GGA-PBEsol run on MoCo3Ge4 [R3] finished: mass per unit volume = 8.980 g cm⁻³, average distance from each atom to its closest neighbor = 2.379 angstrom, a-axis length = 6.636 angstrom, c lattice constant = 8.194 angstrom, mean Co-site bond distance (CN = 13) = 2.686 angstrom
GGA-PBEsol run on SrPbSn₂O₆ [No. 123] finished: mass per unit volume = 7.738 g cm⁻³, average distance from each atom to its closest neighbor = 2.200 angstrom, a-axis length = 4.070 angstrom, c lattice constant = 8.140 angstrom, mean Sn-site bond distance (CN = 6) = 2.035 angstrom
PBE+D3(BJ) run on body-centered tetragonal zinc monoxide finished: mass per unit volume = 5.320 g cm⁻³, average distance from each atom to its closest neighbor = 1.956 angstrom, a-axis length = 5.564 angstrom, c lattice constant = 3.282 angstrom, shortest Zn–X distance (X any atom) = 1.956 angstrom [experimental value: ZnO (zincite, P63mc): density = 5.68 g/cm³ (specific gravity)]
GGA-PBE run on In₃AlP₂As₂ [No. 160] finished: mass per unit volume = 4.582 g cm⁻³, average distance from each atom to its closest neighbor = 2.529 angstrom, a-axis length = 4.212 angstrom, c lattice constant = 41.28 angstrom, mean Al-site bond distance (CN = 4) = 2.503 angstrom
r²SCAN run on ZrSi₃O₈ [No. 42] finished: mass per unit volume = 2.052 g cm⁻³, average distance from each atom to its closest neighbor = 1.638 angstrom, a-axis length = 5.447 angstrom, b-axis lattice constant = 12.93 angstrom, c lattice constant = 13.96 angstrom, mean Zr-site bond distance (CN = 4) = 1.943 angstrom
r²SCAN run on hexagonal Laves phase TaCr₂ finished: mass per unit volume = 11.53 g cm⁻³, average distance from each atom to its closest neighbor = 2.549 angstrom, a-axis length = 4.869 angstrom, c lattice constant = 7.993 angstrom, mean Ta-site bond distance (CN = 16) = 2.889 angstrom [experimental value: density = 11.2 g/cm³ (C14), a = 4.932, c = 8.082 Å (MgZn2 type (C14), quenched samples, X-ray diffraction)]
GGA-PBEsol run on cubic rhenium(VI) oxide [No. 221], +1.5% biaxial strain in the (110) plane finished: mass per unit volume = 7.146 g cm⁻³, average distance from each atom to its closest neighbor = 1.893 angstrom, min. O–1NN distance = 1.887 angstrom, longest O bond length in the first coordination shell = 1.912 angstrom, out-of-plane strain ε⊥ for the (110) orientation = -1.214 % [experimental value: unstrained ReO3 (D0_9, Pm-3m): density = 7.38 g/cm³]
r²SCAN run on IrNiSi₄ [No. 123] finished: mass per unit volume = 7.119 g cm⁻³, average distance from each atom to its closest neighbor = 2.368 angstrom, a-axis length = 3.922 angstrom, c lattice constant = 5.509 angstrom, mean Ir-site bond distance (CN = 8) = 2.441 angstrom